At the r2SCAN+rVV10 shifted to the HSE06 gap level, C₄H₁₆N₂O₁₀ (space group P1̄, no. 2) shows a 589 nm refractive index along an indicatrix axis inclined at 24° to a of 1.50, a principal refractive index at 589 nm (15° from b) of 1.55 and a refractive index at 589 nm at 42° to the c axis of 1.64.
At the r2SCAN+rVV10 level, C14H28Al4B2Br14N4 (space group P-1) shows an average Bader charge of N of -1.32 e, an average Bader charge of H of -0.03 e, an average Bader charge of Al of 2.36 e, an average Bader charge of B of 1.94 e, an average Bader charge of C of 0.28 e and an average Bader charge of Br of -0.79 e.
At the r²SCAN level, Cu2HfS3 (space group C2/m) shows a cohesive energy with SOC of 4.78 eV per atom.
According to r2SCAN+U, CaCrO(AsO₄) (space group C2/c, no. 15) has a formation energy of -2.33 eV per atom.
At the r²SCAN level, Sr₂Rh₂Zn₁₅ (space group R3̄m, no. 166) shows a number of electrons in occupied 4d states per Rh atom of 8.8, a mean energy of the filled rhodium 4d states measured from the Fermi level of -2.06 eV, a number of electrons in occupied 3d states per Zn atom of 10 and a mean energy of the filled zinc 3d states measured from the Fermi level of -7.57 eV.
At the r²SCAN level, Y₃Rh₂Ir (space group P3̄m1, no. 164) shows an average Bader volume of Y of 14.2 Å^3, an average Bader volume of Rh of 24.5 Å^3 and an average Bader volume of Ir of 27.9 Å^3.
According to r²SCAN, BaSr2Pd9 (space group R-3m) has a spectral position of the reflectivity minimum of 690 nm and a reflectance at the dip of 52 %.
According to r²SCAN, NdNiAl4 (space group Cmcm) has a plasma frequency of 4.18 eV, an rms Fermi velocity ⟨v_F²⟩^(1/2) of 5.89 ×10⁵ m/s, a product of resistivity and mean free path of 18.1 ×10⁻¹⁶ Ω m², a minimum plasma energy ħω_p of 3.17 eV, a maximum plasma frequency of 4.92 eV and a ρλ along the most favorable axis of 13.0 ×10⁻¹⁶ Ω m².